Calculations on a He(i) center in C14 zirconium dialuminide with r2SCAN yield an interstitial helium binding energy of -3.23 eV, a volume occupied by a single inserted He atom of 9.5 Å^3 and a change in total magnetic moment of the cell on adding one He atom of 0.00 Bohr magnetons.

With r2SCAN+rVV10, we obtain for the (10-2) surface plane of monoclinic titanium tritelluride (TiTe3) (space group P2_1/m, #11) an electron work function of 4.61 eV.

Calculations on orthorhombic CdPSbSr2 (space group Cmc2_1, #36) with r2SCAN yield a density of 4.80 g cm⁻³, a formation energy ΔE_cp relative to the most competing phases of 3 meV/atom and an atomisation energy per atom of 3.18 eV per atom.

With r2SCAN+U, we obtain for the (111) surface plane of tetragonal Mo2O6W (space group P4_2/mnm, #136) a surface energy γ of 1.51 J/m2.

Calculations on FeB-type manganese monoboride (space group Pnma, #62) with r2SCAN yield a G of 194 GPa and a modulus of elasticity in tension of 471 GPa.

Calculations on cubic BaSnO3 (space group Pm-3m) with evGW0 yield a calculated VBM–CBM gap of 3.18 eV. Experiment gives it a band gap of 3.0 eV (cubic perovskite, indirect, approximate).

Calculations on tetragonal AgCdCuS4Si (space group I-4, #82) with r2SCAN yield an atomic volume of 20.6 A^3/atom.

Calculations on zincblende aluminum monophosphide (space group F-43m, #216) with HSE06 yield a calculated VBM–CBM gap of 2.29 eV. Experimentally, AlP (F-43m) has a band gap of 2.45 eV (zincblende, 298 K, indirect).